Calculated properties

| compound | symmetry | case | method | remark | electron effective mass m* [m_e] | lab value |
|---|---|---|---|---|---|---|
| CuPt-ordered Ga2PAs | - | 2 GPa | PBEsol | - | 0.12 | - |
| Ca2MnSbO6 | C2/m | +1.2% shear strain between [001] and [010] | PBEsol | not the ground state; doubtful: the gap is so narrow that the bands may be inverted | 0.79 | - |
| AgGaS2 | P3m1 | +3% uniaxial strain along [11-20], other dimensions held | r²SCAN | doubtful: the cells may differ in a second way, such as a distortion that only some of them made, so their differences needn't come from the stated change | 0.48 | - |
| MgGaF5 | C2/c | -3.6% biaxial strain in the (100) plane, other dimensions held | PBEsol | - | 0.56 | - |
| β-cristobalite SiO2 | I-42d | (100) in-plane biaxial strain of -2.4% | LDA | - | 0.60 | SiO2 (amorphous): electron mass = 0.5 m_e (film, tunnelling effective mass, thermally grown thin oxide, Fowler-Nordheim tunnelling) |
| magnesium carbide Mg2C | Fm-3m | - | TASK | - | 0.25 | - |
| montroydite (HgO) | Pnma | -1.5% [100] uniaxial strain | r2SCAN+D3(BJ) | - | 1.06 | - |
| CsPbCO3H | P-6m2 | at 4.5 GPa | GLLB-SC | doubtful | 0.22 | - |
| chalcopyrite MgSiN2 | I-42d | (001) in-plane biaxial strain of -2.4% | PBEsol | - | 0.40 | - |
| C7 Si4 Ti3 | R3m | (0001) in-plane biaxial strain of +2.4% | PBEsol | doubtful | 0.83 | - |
| Na2LiCu3C6 | R32 | on the lattice of Na2LiAu3C6 | PBEsol | - | 0.45 | - |
| C1 Te2 | R-3m | - | OFR2 | - | 1.01 | - |